DFT results

At the DFT-r2SCAN level, an O atom (bonded to 2 In and 2 Zn at 1.98 to 2.20 Å) in low-density non-crystalline InGaZnO4 (mass density 5.53 g/cm³) (quenched structure 7, no defects) (remark: such values missed their lab check; a learned potential made the glass) shows an electric quadrupole coupling constant C_Q of the O-17 nucleus of 1.27 MHz and a η_Q of 0.55.